{"formula": "α-cristobalite SiO2(101) terminated by 4.9 non-geminal single silanol groups per nm²", "case": "reaction O-Hf(NEtMe)3* + NH3 → O-Hf(NH2)(NEtMe)2* + HNEtMe (co-reactant's ligand exchange; following O-H* + Hf(NEtMe)4 → O-Hf(NEtMe)3* + HNEtMe; the grafted Hf is bonded to one O and one OH of the surface), A = 1.63 nm² per surface cell", "xc": "r2SCAN+rVV10", "remark": "not checked against measurements; includes a rearrangement after desorption; other bonds change too", "desorption energy of the gaseous product [eV]": -1.10}